DFT results

With PBEsol on r2SCAN+rVV10 geometries, we obtain for a free-standing (-111) film of 5 cation layers cut from monoclinic (P21/c) ZrO2 (with 1 NH3 taken up on each face per 44 Å² cell) (remark: not checked against measurements) a surface energy γ (mean of both faces, relative to the crystal and free NH3 at 0 K) of 0.68 J m⁻², an energy with respect to the bulk monoclinic (P21/c) phase and isolated NH3 at 0 K of 188.5 meV per cation and a binding energy per adsorbed NH3 relative to the pristine film (negative for favorable binding) of -1.113 eV.